Simulation summary

| compound | symmetry | system | functional | remark | result | expt. |
|---|---|---|---|---|---|---|
| AlAsIn2Sb2 | #6 | - | HSE06 hybrid DFT | - | calculated width of the largest electronic gap close to EF 0.498 eV; calculated electronic gap between occupied and empty levels 0.498 eV | - |
| AsGa8P7 | #42 | - | DFT (PBEsol) | - | calculated width of the largest electronic gap close to EF 1.392 eV; calculated electronic gap between occupied and empty levels 1.392 eV | - |
| CdSe2TeZn2 | #8 | neutral V_Se defect (next to 1 Cd and 3 Zn), 36-atom cell | DSH | - | calculated width of the largest electronic gap close to EF 2.500 eV; calculated electronic gap between occupied and empty levels 2.500 eV | - |
| AgTl2AsSe4 | P1 | Pb substituting for Ag, 1 in 4 | DFT (PBEsol) | - | calculated width of the largest electronic gap close to EF 0.493 eV; calculated electronic gap between occupied and empty levels 0.000 eV | - |
| iron(II) tantalate | #12 | - | MS-PBEl | doubtful | calculated width of the largest electronic gap close to EF 1.065 eV | - |
| Ba3OS2 | #164 | neutral O_i defect, 24-atom cell | HSE06 hybrid DFT | - | calculated width of the largest electronic gap close to EF 3.002 eV; calculated electronic gap between occupied and empty levels 3.002 eV | - |
| GeSc2Se4 | #160 | neutral Ge_Se defect (site 2 of 4), 28-atom cell | HSE06 hybrid DFT | - | calculated width of the largest electronic gap close to EF 0.226 eV; calculated electronic gap between occupied and empty levels 0.000 eV | - |
| Ga7N2P3As2 | P1 | S substituting for N (site 2 of 2), 1 in 4 | r2SCAN+D3(BJ)-ATM | - | calculated width of the largest electronic gap close to EF 0.588 eV; calculated electronic gap between occupied and empty levels 0.000 eV | - |
| CdMg2Te5Zn2 | #119 | - | DD-r2SCANH | - | calculated width of the largest electronic gap close to EF 2.636 eV; calculated electronic gap between occupied and empty levels 2.636 eV | - |
| AgCl6Cs2Ir | #225 | - | SCAN0 | - | calculated width of the largest electronic gap close to EF 3.286 eV; calculated electronic gap between occupied and empty levels 3.286 eV | - |
| Ge8SSe7 | #6 | Ga_Ge defect (site 4 of 6), 6.25% Ga | mTASK | - | calculated width of the largest electronic gap close to EF 1.215 eV; calculated electronic gap between occupied and empty levels 0.000 eV | - |
| BaF12Rh2 | #2 | neutral V_F defect (site 1 of 6), 30-atom cell | PBE0-1/3 | doubtful | calculated width of the largest electronic gap close to EF 3.106 eV | - |
| AsIn2P | #8 | Se_P defect (site 1 of 4), 1 in 8 | HSE06 hybrid DFT | - | calculated width of the largest electronic gap close to EF 0.579 eV; calculated electronic gap between occupied and empty levels 0.000 eV | - |
| VP2O7 | C2/c | - | HSE06 hybrid DFT | doubtful | calculated width of the largest electronic gap close to EF 4.109 eV | - |
| As3BGaIn | #44 | P_As defect (next to 2 B), 1 in 15 | evGW0@r2SCAN | - | calculated width of the largest electronic gap close to EF 0.573 eV; calculated electronic gap between occupied and empty levels 0.573 eV | - |
| Cl5Cs3Mn | #140 | neutral V_Cl defect (next to 6 Cs), 36-atom cell | HSE06 hybrid DFT | - | calculated width of the largest electronic gap close to EF 5.027 eV; calculated electronic gap between occupied and empty levels 0.103 eV; net μ_spin per cell 19 μB; maximum site-projected spin moment 4.448 μB | - |
| Ba3MnSn2O9 | P-3m1 | Bi substituting for Sn, 1 in 4 | DD-r2SCANH | - | calculated width of the largest electronic gap close to EF 0.677 eV; calculated electronic gap between occupied and empty levels 0.677 eV; net μ_spin per cell 7 μB; maximum site-projected spin moment 3.078 μB | - |
| As2Ga2In5P5 | #8 | Hg_In defect (site 1 of 5), 1 in 15 | HSE06 hybrid DFT | - | calculated width of the largest electronic gap close to EF 0.788 eV; calculated electronic gap between occupied and empty levels 0.000 eV | - |
| AgNa2P | #63 | Hg_Na defect, 1 in 16 | HSE06 hybrid DFT | - | calculated width of the largest electronic gap close to EF 0.215 eV; calculated electronic gap between occupied and empty levels 0.000 eV | - |
| N4SiSnZn2 | #82 | neutral V_Sn defect, 40-atom cell | CAM-B3LYP | - | calculated width of the largest electronic gap close to EF 4.764 eV; calculated electronic gap between occupied and empty levels 4.764 eV; net μ_spin per cell 4 μB; maximum site-projected spin moment 0.638 μB | - |
| Cd2F5K | #71 | O_F defect (3-fold site), 1 in 20 | HSE06 hybrid DFT | doubtful | calculated width of the largest electronic gap close to EF 3.263 eV | - |
| double perovskite La2MgO6Ti | - | C_O defect (site 3 of 3), 1 in 24 | r2SCAN+D3(BJ) | - | calculated width of the largest electronic gap close to EF 1.126 eV; calculated electronic gap between occupied and empty levels 1.126 eV | - |
| Pb2Se5 | P1 | neutral Se vacancy (site 4 of 5), 35-atom cell | r2SCANh | - | calculated width of the largest electronic gap close to EF 1.063 eV; calculated electronic gap between occupied and empty levels 1.063 eV | - |
| Hg2STe2Zn | #8 | - | B1WC | - | calculated width of the largest electronic gap close to EF 0.546 eV; calculated electronic gap between occupied and empty levels 0.546 eV | - |
| 2H-WSe2 | P63/mmc | - | rVV10 | - | calculated width of the largest electronic gap close to EF 0.935 eV; calculated electronic gap between occupied and empty levels 0.935 eV | band gap 1.2 eV (layer-type) |
| AsHSr | #11 | - | HSE06 hybrid DFT | - | calculated width of the largest electronic gap close to EF 1.245 eV; calculated electronic gap between occupied and empty levels 1.245 eV | - |
| double perovskite CoNbO6Sr2 | #225 | - | DD-PBE0 | - | calculated width of the largest electronic gap close to EF 3.244 eV; calculated electronic gap between occupied and empty levels 3.244 eV | - |
| CsP2RbZn2 | #164 | - | HSE06 hybrid DFT | - | calculated width of the largest electronic gap close to EF 1.256 eV; calculated electronic gap between occupied and empty levels 1.256 eV | - |
| SSeTe2Zn4 | #160 | neutral S_Te defect (site 1 of 2), 32-atom cell | GW (G0W0@r2SCAN) | - | calculated width of the largest electronic gap close to EF 1.464 eV; calculated electronic gap between occupied and empty levels 1.464 eV | - |
| S2Se4Zr3 | - | nanosheet | HSE06 hybrid DFT | - | calculated width of the largest electronic gap close to EF 1.449 eV; calculated electronic gap between occupied and empty levels 1.449 eV | - |
| copper zinc silicon sulfide | #31 | Bi_Si defect, 1 in 4 | r2SCAN+rVV10 | - | calculated width of the largest electronic gap close to EF 1.590 eV; calculated electronic gap between occupied and empty levels 0.000 eV | undoped Cu2ZnSiS4 (orthorhombic, wurtzite-derived, Pmn21): band gap 3.25 eV |
| tetragonal zircon BiVO4 | I41/amd | Zr substituting for Bi, 1 in 6 | HSE06 hybrid DFT | - | calculated width of the largest electronic gap close to EF 2.788 eV; calculated electronic gap between occupied and empty levels 0.287 eV; net μ_spin per cell 1 μB; maximum site-projected spin moment 0.402 μB | - |